DFT results

* NaEr$_2$Hg$_6$ (P6/mmm): PBEsol, quasi-harmonic to first order mean linear thermal expansion at 300 K by PBEsol 26.7 10⁻⁶/K, mean Grüneisen parameter at 300 K by PBEsol 2.51, thermal pressure coefficient at 300 K by PBEsol 4.61 MPa/K
* Zr$_4$RuOsSi$_4$ (Cm): PBEsol, quasi-harmonic to first order mean linear thermal expansion at 300 K by PBEsol 6.7 10⁻⁶/K, mean linear thermal expansion from 300 to 1000 K by PBEsol 7.3 10⁻⁶/K, mean Grüneisen parameter at 300 K by PBEsol 1.55, thermal pressure coefficient at 300 K by PBEsol 3.46 MPa/K
* thorium disulfide (Fm$\bar{3}$m): PBEsol, quasi-harmonic to first order mean linear thermal expansion at 300 K by PBEsol 9.2 10⁻⁶/K, mean linear thermal expansion from 300 to 1000 K by PBEsol 9.7 10⁻⁶/K, mean Grüneisen parameter at 300 K by PBEsol 1.63
* YTcB$_2$ (Pnma): PBEsol, quasi-harmonic to first order mean linear thermal expansion at 300 K by PBEsol 6.3 10⁻⁶/K, mean linear thermal expansion from 300 to 1000 K by PBEsol 7.6 10⁻⁶/K, mean Grüneisen parameter at 300 K by PBEsol 1.42, thermal pressure coefficient at 300 K by PBEsol 3.64 MPa/K
* ZrTi$_2$ (P6/mmm): PBEsol, quasi-harmonic to first order mean linear thermal expansion at 300 K by PBEsol 6.8 10⁻⁶/K, mean linear thermal expansion from 300 to 1000 K by PBEsol 7.3 10⁻⁶/K, mean Grüneisen parameter at 300 K by PBEsol 1.04
* Al$_4$Si$_7$P$_5$ (P$\bar{4}$m2): PBEsol, quasi-harmonic to first order mean linear thermal expansion at 300 K by PBEsol 2.9 10⁻⁶/K, mean linear thermal expansion from 300 to 1000 K by PBEsol 4.0 10⁻⁶/K, mean Grüneisen parameter at 300 K by PBEsol 0.44, thermal pressure coefficient at 300 K by PBEsol 0.75 MPa/K
* SrCaTl16 (P4/mmm): PBEsol, quasi-harmonic to first order mean linear thermal expansion at 300 K by PBEsol 31.4 10⁻⁶/K, mean Grüneisen parameter at 300 K by PBEsol 2.29, thermal pressure coefficient at 300 K by PBEsol 3.35 MPa/K
* CsAgCl2 (P4/nmm): PBEsol, quasi-harmonic to first order mean linear thermal expansion at 300 K by PBEsol 42.9 10⁻⁶/K, mean Grüneisen parameter at 300 K by PBEsol 1.92, thermal pressure coefficient at 300 K by PBEsol 2.57 MPa/K
* Y$_2$Th$_2$SbAs$_3$ (R$\bar{3}$m): PBEsol, quasi-harmonic to first order mean linear thermal expansion at 300 K by PBEsol 8.5 10⁻⁶/K, mean linear thermal expansion from 300 to 1000 K by PBEsol 8.8 10⁻⁶/K, mean Grüneisen parameter at 300 K by PBEsol 1.46
* Ni2 P2 Tb1 (I4/mmm, no. 139): PBEsol, quasi-harmonic to first order mean linear thermal expansion at 300 K by PBEsol 11.7 10⁻⁶/K, mean linear thermal expansion from 300 to 1000 K by PBEsol 12.6 10⁻⁶/K, mean Grüneisen parameter at 300 K by PBEsol 2.05, thermal pressure coefficient at 300 K by PBEsol 5.59 MPa/K
* Li$_2$BiSe$_2$Br (R3m): PBEsol, quasi-harmonic to first order mean linear thermal expansion at 300 K by PBEsol 19.0 10⁻⁶/K, mean Grüneisen parameter at 300 K by PBEsol 1.06, thermal pressure coefficient at 300 K by PBEsol 1.66 MPa/K
* CoTi$_2$S$_4$ (Fd$\bar{3}$m): PBEsol, quasi-harmonic to first order mean linear thermal expansion at 300 K by PBEsol 7.3 10⁻⁶/K, mean linear thermal expansion from 300 to 1000 K by PBEsol 8.4 10⁻⁶/K, mean Grüneisen parameter at 300 K by PBEsol 1.00, thermal pressure coefficient at 300 K by PBEsol 2.26 MPa/K